Task: estimate the PBEsol on HSE06 geometries result for Be on Al's site in alpha-Al2O3 (R-3c) (charge 0, spin 1/2, about C1 symmetry, nucleus: Al with 6 O at 1.86 to 2.00 Å, 2.0 Å from the atom with the most spin).
Answer: quadrupole coupling eQVzz/h of ²⁷Al 2.92 MHz and net spin on the atom (in its Voronoi cell) -0.004 electrons

Q: What does DFT-HSE06 give for Co on Al's site in wurtzite AlN (P63mc) (charge -2, spin 1, about C1 symmetry, nucleus: Al with 4 N at 1.81 to 1.94 Å, 3.01 Å from the atom with the most spin)?
A: The quadrupole coupling eQVzz/h of ²⁷Al is -8.13 MHz, the field-gradient asymmetry η is 0.60 and the net spin on the atom (in its Voronoi cell) is -0.004 electrons.